Simulation summary

compound & symmetry & system & method & result \\
\hline
monoclinic La8RuIr2Pt intermetallic & No. 10 & Ru-99 Moessbauer spectrometry & r2SCAN & ruthenium isomer shift referenced to metallic ruthenium 0.41 mm/s; Mössbauer quadrupole coupling of ruthenium -0.49 mm/s; EFG V_zz (Ru) -6.39 ×10²¹ V/m²; EFG asymmetry parameter η at the Ru site 0.39 \\
tetragonal lanthanum cobalt ruthenium silicide La2CoRuSi2 & No. 115 & Ru-99 Moessbauer spectrometry & r2SCAN & ruthenium isomer shift referenced to metallic ruthenium -0.15 mm/s; Mössbauer quadrupole coupling of ruthenium -0.09 mm/s; EFG V_zz (Ru) -1.12 ×10²¹ V/m²; EFG asymmetry parameter η at the Ru site 0.00 \\
orthorhombic NiRuIr intermetallic & No. 44 & Ru-99 Moessbauer spectrometry & r2SCAN & ruthenium isomer shift referenced to metallic ruthenium -0.05 mm/s; Mössbauer quadrupole coupling of ruthenium -0.17 mm/s; EFG V_zz (Ru) -2.14 ×10²¹ V/m²; EFG asymmetry parameter η at the Ru site 0.61 \\
cubic ZrRuPtZn intermetallic & No. 216 & Ru-99 Moessbauer spectrometry & r2SCAN & ruthenium isomer shift referenced to metallic ruthenium -0.52 mm/s; Mössbauer quadrupole coupling of ruthenium 0.00 mm/s \\
tetragonal VRu2Pd intermetallic & No. 123 & Ru-99 Moessbauer spectrometry & r2SCAN & ruthenium isomer shift referenced to metallic ruthenium -0.01 mm/s; Mössbauer quadrupole coupling of ruthenium -0.08 mm/s; EFG V_zz (Ru) -1.00 ×10²¹ V/m²; EFG asymmetry parameter η at the Ru site 0.00 \\
monoclinic palladium ruthenium fluoride Pd2RuF8 & No. 12 & Ru-99 Moessbauer spectrometry & r2SCAN & ruthenium isomer shift referenced to metallic ruthenium -0.35 mm/s; Mössbauer quadrupole coupling of ruthenium 1.35 mm/s; EFG V_zz (Ru) 17.5 ×10²¹ V/m²; EFG asymmetry parameter η at the Ru site 0.13 \\
tetragonal lanthanum ruthenium iridium germanide LaRuIrGe2 & No. 119 & Ru-99 Moessbauer spectrometry & r2SCAN & ruthenium isomer shift referenced to metallic ruthenium -0.51 mm/s; Mössbauer quadrupole coupling of ruthenium -0.07 mm/s; EFG V_zz (Ru) -0.93 ×10²¹ V/m²; EFG asymmetry parameter η at the Ru site 0.00 \\
cubic Ta2WRu intermetallic & No. 225 & Ru-99 Moessbauer spectrometry & r2SCAN & ruthenium isomer shift referenced to metallic ruthenium 0.00 mm/s; Mössbauer quadrupole coupling of ruthenium 0.00 mm/s \\
Sc3Ru3Ga2B & P-62m & 99Ru Mössbauer spectrum & r2SCAN & ruthenium isomer shift referenced to metallic ruthenium -0.26 mm/s; Mössbauer quadrupole coupling of ruthenium -0.47 mm/s; EFG V_zz (Ru) -6.05 ×10²¹ V/m²; EFG asymmetry parameter η at the Ru site 0.46 \\
hexagonal Nb2MnRu3 intermetallic & No. 194 & Ru-99 Moessbauer spectrometry & r2SCAN & ruthenium isomer shift referenced to metallic ruthenium 0.19 mm/s; Mössbauer quadrupole coupling of ruthenium -0.29 mm/s; EFG V_zz (Ru) -3.81 ×10²¹ V/m² \\
monoclinic cadmium ruthenium oxide CdRuO4 & No. 13 & Ru-99 Moessbauer spectrometry & r2SCAN & ruthenium isomer shift referenced to metallic ruthenium 0.28 mm/s; Mössbauer quadrupole coupling of ruthenium -0.78 mm/s; EFG V_zz (Ru) -10.1 ×10²¹ V/m²; EFG asymmetry parameter η at the Ru site 0.26 \\
tetragonal TaFe2Ru intermetallic & No. 99 & Ru-99 Moessbauer spectrometry & r2SCAN & ruthenium isomer shift referenced to metallic ruthenium -0.07 mm/s; Mössbauer quadrupole coupling of ruthenium -0.21 mm/s; EFG V_zz (Ru) -2.77 ×10²¹ V/m²; EFG asymmetry parameter η at the Ru site 0.00 \\
monoclinic La2RuAg intermetallic & No. 10 & Ru-99 Moessbauer spectrometry & r2SCAN & ruthenium isomer shift referenced to metallic ruthenium 0.03 mm/s; Mössbauer quadrupole coupling of ruthenium -0.84 mm/s; EFG V_zz (Ru) -10.9 ×10²¹ V/m²; EFG asymmetry parameter η at the Ru site 0.22 \\
LaRuC2 & Amm2 & 99Ru Mössbauer spectrum & r2SCAN & ruthenium isomer shift referenced to metallic ruthenium -0.12 mm/s; Mössbauer quadrupole coupling of ruthenium 1.05 mm/s; EFG V_zz (Ru) 13.6 ×10²¹ V/m²; EFG asymmetry parameter η at the Ru site 0.87 \\
orthorhombic RuCuZn6 intermetallic & No. 65 & Ru-99 Moessbauer spectrometry & r2SCAN & ruthenium isomer shift referenced to metallic ruthenium -0.60 mm/s; Mössbauer quadrupole coupling of ruthenium -0.25 mm/s; EFG V_zz (Ru) -3.25 ×10²¹ V/m²; EFG asymmetry parameter η at the Ru site 0.17 \\
cubic TaNbCrRu intermetallic & No. 216 & Ru-99 Moessbauer spectrometry & r2SCAN & ruthenium isomer shift referenced to metallic ruthenium 0.18 mm/s; Mössbauer quadrupole coupling of ruthenium 0.00 mm/s \\
MgCd2RuO6 & P21/c & 99Ru Mössbauer spectrum & r2SCAN & ruthenium isomer shift referenced to metallic ruthenium 0.29 mm/s; Mössbauer quadrupole coupling of ruthenium 0.15 mm/s; EFG V_zz (Ru) 1.88 ×10²¹ V/m²; EFG asymmetry parameter η at the Ru site 0.20 \\
monoclinic sodium ruthenium osmium oxide Na2RuOsO6 & No. 14 & Ru-99 Moessbauer spectrometry & r2SCAN & ruthenium isomer shift referenced to metallic ruthenium -0.11 mm/s; Mössbauer quadrupole coupling of ruthenium 0.06 mm/s; EFG V_zz (Ru) 0.71 ×10²¹ V/m²; EFG asymmetry parameter η at the Ru site 0.82 \\
monoclinic strontium cobalt ruthenium oxide Sr6Co2RuO12 & No. 12 & Ru-99 Moessbauer spectrometry & r2SCAN & ruthenium isomer shift referenced to metallic ruthenium 0.04 mm/s; Mössbauer quadrupole coupling of ruthenium 0.03 mm/s; EFG V_zz (Ru) 0.39 ×10²¹ V/m²; EFG asymmetry parameter η at the Ru site 0.45 \\
CrRuGa & I4mm & 99Ru Mössbauer spectrum & r2SCAN & ruthenium isomer shift referenced to metallic ruthenium -0.33 mm/s; Mössbauer quadrupole coupling of ruthenium 0.11 mm/s; EFG V_zz (Ru) 1.41 ×10²¹ V/m²; EFG asymmetry parameter η at the Ru site 0.46 \\
monoclinic calcium nickel ruthenium oxide Ca2NiRuO6 & No. 12 & Ru-99 Moessbauer spectrometry & r2SCAN & ruthenium isomer shift referenced to metallic ruthenium 0.23 mm/s; Mössbauer quadrupole coupling of ruthenium 0.32 mm/s; EFG V_zz (Ru) 4.09 ×10²¹ V/m²; EFG asymmetry parameter η at the Ru site 0.22 \\
tetragonal magnesium ruthenium silicide MgRu4Si3 & No. 123 & Ru-99 Moessbauer spectrometry & r2SCAN & ruthenium isomer shift referenced to metallic ruthenium -0.45 mm/s; Mössbauer quadrupole coupling of ruthenium -0.11 mm/s; EFG V_zz (Ru) -1.43 ×10²¹ V/m²; EFG asymmetry parameter η at the Ru site 0.10 \\
rhombohedral SrRu2IrGa4 intermetallic & No. 166 & Ru-99 Moessbauer spectrometry & r2SCAN & ruthenium isomer shift referenced to metallic ruthenium -0.52 mm/s; Mössbauer quadrupole coupling of ruthenium 0.08 mm/s; EFG V_zz (Ru) 1.09 ×10²¹ V/m²; EFG asymmetry parameter η at the Ru site 0.00 \\
BaRu(BO3)2 & R-3 & 99Ru Mössbauer spectrum & r2SCAN & ruthenium isomer shift referenced to metallic ruthenium -0.30 mm/s; Mössbauer quadrupole coupling of ruthenium -1.63 mm/s; EFG V_zz (Ru) -21.0 ×10²¹ V/m²; EFG asymmetry parameter η at the Ru site 0.00 \\
cubic niobium manganese ruthenium silicide NbMnRuSi & No. 216 & Ru-99 Moessbauer spectrometry & r2SCAN & ruthenium isomer shift referenced to metallic ruthenium -0.24 mm/s; Mössbauer quadrupole coupling of ruthenium 0.00 mm/s \\
orthorhombic yttrium ruthenium silicide YRuSi2 & No. 62 & Ru-99 Moessbauer spectrometry & r2SCAN & ruthenium isomer shift referenced to metallic ruthenium -0.31 mm/s; Mössbauer quadrupole coupling of ruthenium 0.25 mm/s; EFG V_zz (Ru) 3.26 ×10²¹ V/m²; EFG asymmetry parameter η at the Ru site 0.86 \\
Mg4RuIrSi2 & P-6m2 & 99Ru Mössbauer spectrum & r2SCAN & ruthenium isomer shift referenced to metallic ruthenium -0.18 mm/s; Mössbauer quadrupole coupling of ruthenium -0.76 mm/s; EFG V_zz (Ru) -9.75 ×10²¹ V/m²; EFG asymmetry parameter η at the Ru site 0.00 \\
tetragonal V8Ru intermetallic & No. 139 & Ru-99 Moessbauer spectrometry & r2SCAN & ruthenium isomer shift referenced to metallic ruthenium 0.21 mm/s; Mössbauer quadrupole coupling of ruthenium 0.33 mm/s; EFG V_zz (Ru) 4.25 ×10²¹ V/m²; EFG asymmetry parameter η at the Ru site 0.00 \\
orthorhombic YMg2Ru intermetallic & No. 63 & Ru-99 Moessbauer spectrometry & r2SCAN & ruthenium isomer shift referenced to metallic ruthenium 0.02 mm/s; Mössbauer quadrupole coupling of ruthenium 0.43 mm/s; EFG V_zz (Ru) 5.53 ×10²¹ V/m²; EFG asymmetry parameter η at the Ru site 0.72 \\
tetragonal Zr6RuPd intermetallic & No. 139 & Ru-99 Moessbauer spectrometry & r2SCAN & ruthenium isomer shift referenced to metallic ruthenium 0.12 mm/s; Mössbauer quadrupole coupling of ruthenium -0.54 mm/s; EFG V_zz (Ru) -6.95 ×10²¹ V/m²; EFG asymmetry parameter η at the Ru site 0.00 \\
TiRuIr6 & P4/mmm & 99Ru Mössbauer spectrum & r2SCAN & ruthenium isomer shift referenced to metallic ruthenium -0.17 mm/s; Mössbauer quadrupole coupling of ruthenium 0.23 mm/s; EFG V_zz (Ru) 3.03 ×10²¹ V/m²; EFG asymmetry parameter η at the Ru site 0.00 \\
monoclinic strontium indium ruthenium oxide Sr2InRuO6 & No. 14 & Ru-99 Moessbauer spectrometry & r2SCAN & ruthenium isomer shift referenced to metallic ruthenium 0.04 mm/s; Mössbauer quadrupole coupling of ruthenium 0.03 mm/s \\